DFT results

Al6Cu3Ni2Pt in I4mm, indium dopant on an aluminum site (next to 6 Al, 2 Cu, 4 Ni and 2 Pt), doped with 16.7% indium by HSE12s → near-Fermi-level density of states (DOS, window half-width ≈ 0.4 eV) 0.205 states/eV per atom
YZr2Ga in Cmcm, (110) surface, 4.2 Å film by HSE12s → calculated Eg 0.00 eV
hexagonal close-packed Y, scandium substitutional, site fraction 1/36 by r2SCAN+rVV10+SOC → energy of substitution 0.13 eV
Ni3Te2Se4 in C2/m, (110)-oriented surface, 14.4 Å thin film by SOGGA (remark: doubtful: it includes the strain energy of another functional's geometry) → γ_surf 0.91 J m⁻²
half-Heusler NiYbSb, cobalt dopant on a nickel site, site fraction 1/8 by EV93 (remark: 4f moments left out) → near-Fermi-level density of states (DOS, window half-width ≈ 0.4 eV) 0.933 states/eV per atom, spin polarisation near the Fermi level -11.48 %, total magnetization of the cell 2.778 Bohr magnetons, maximum spin magnetic moment on a single atom 1.400 Bohr magnetons
FeYB in P4/nmm by r2SCAN → near-Fermi-level density of states (DOS, window half-width ≈ 0.2 eV) 0.713 states/eV per atom, spin polarisation near the Fermi level -42.19 %, maximum spin magnetic moment on a single atom 1.270 Bohr magnetons
SnAgLa3S7 in P6_3, iodine dopant on a sulfur site (site 3 of 3), site fraction 1/28 by HSE06 → calculated maximum gap around the Fermi energy 1.952 eV, calculated E_LUMO − E_HOMO 0.643 eV, total magnetization of the cell 1 Bohr magnetons, maximum spin magnetic moment on a single atom 0.189 Bohr magnetons
Ga3AlTeS2Se in Cm by LDA (remark: doubtful: it includes the strain energy of another functional's geometry) → enthalpy of formation -0.64 eV atom⁻¹
Cd3SSeTe in P6_3mc, oxygen dopant on a sulfur site, site fraction 1/6 by HSE06 → energy of substitution 0.34 eV
BiSF in P3m1, 2D sheet, 2-layer stack by HSE06+D3 → calculated Eg 1.95 eV
Ti2NAs in P63/mmc, Bi substituting for Ti, 1 in 16 by PET-OMAD-S (machine-learned potential) → energy of substitution 6.67 eV
In2Cu2AgNi in P3m1 by HISS → calculated Eg 0.00 eV
RuSc6P2 in P-62m, (10-10)-oriented surface, 12.4 Å thin film by HSEsol+SOC → near-Fermi-level density of states (DOS, window half-width ≈ 0.2 eV) 0.629 states/eV per atom
Al7In6 in R-3m, neutral aluminum monovacancy (12-fold site), 26-atom host supercell by r2SCAN → near-Fermi-level density of states (DOS, window half-width ≈ 0.4 eV) 0.389 states/eV per atom
MoTi3Si4 in Cmc2_1, (110)-oriented surface, 11.7 Å thin film by r2SCAN → avg. NN distance rNN 2.440 Å, vertical distance between the film's topmost and bottommost nuclei 11.12 Å, shortest nearest-neighbor distance 2.336 Å
SnPdRhHf in F-43m by PET-OMAD-S (machine-learned potential) → min. optical phonon freq. at Γ (imag. as negative) 67.08 1/cm